When In4AsPSb2 (I-4) is calculated with r2SCAN (remark: doubtful: the gap is so narrow that the bands may be inverted), the conduction-band effective mass is 0.02 m0.
When In3Ga3S2Te4 (Cm) is calculated with r2SCAN+D3(BJ), the conduction-band effective mass is 0.33 m0.
We ran HSE06 on NaSr2Pb2B3N6 (Fmmm, orthorhombic) and found that its conduction-band effective mass is 0.45 m0.
We ran HSE06 on Mg2AlGa3Te8 (C2, monoclinic) and found that its conduction-band effective mass is 0.50 m0.
When Hf2Pt2GaBi (I-42d, tetragonal) is calculated with MS1, the conduction-band effective mass is 0.70 m0.
We ran HSE06 on an ultrathin sheet of Pb2GeBr6 (P-31m, trigonal) (1-layer-thick film) and found that its conduction-band effective mass is 0.32 m0.
We ran rVV10 on a sheet of Hf5S6Se4 (C2/m) (1 layer) (remark: doubtful) and found that its conduction-band effective mass is 0.49 m0.
We ran r2SCAN+D3(BJ) on CdZn3O4 (I-42m, tetragonal) and found that its conduction-band effective mass is 0.13 m0.